First-principles data

1. paraelectric Al2BaO4(10-11) surface, half a plane of O termination above O and Al: r2SCAN specific surface energy 1.64 J m-2
2. In2Se2Te [No. 109], indium vacancy (V_{In}): HSE06 (+1/-1) transition level above the valence band 0.95 eV, (+1/-1) transition level below the conduction band 1.25 eV, (-1/-3) transition level above the valence band 1.92 eV, (-1/-3) transition level below the conduction band 0.29 eV
3. MgxZn1−xSiAs2 (x = 0.9) [No. 122], substitutionally disordered alloy: r2SCAN average Mg–As nearest-neighbor distance 2.61 Å, average Zn–As nearest-neighbor distance 2.50 Å
4. tetragonal RuTa(001) surface, half a plane of Ru termination above Ta: r2SCAN change in distance of the outermost Ru atoms from the slab midplane on relaxation -0.29 Å
5. monoclinic O2Zr, lanthanum–magnesium defect pair (La_{Zr}–Mg_{Zr}): r2SCAN (remark: the host may rearrange around La_Zr–Mg_Zr(+1); a lower state of La_Zr–Mg_Zr(+1) may be missing; the host may rearrange around La_Zr–Mg_Zr(0)) (+1/0) donor level above the valence band 0.08 eV
6. zincblende InP [No. 216], beryllium–carbon defect pair (Be_{In}–C_{P}): r2SCAN (remark: Be_In–C_P(+3) has rearranged away from the named sites) metastable (+3/+2) triple donor level above the valence band 0.03 eV
7. Ba7Ir6O19 [No. 12]: r2SCAN heat of formation -1.90 eV/atom
8. Si2Sr(100) surface [No. 212], Si termination above Sr: r2SCAN specific surface energy 0.93 J m-2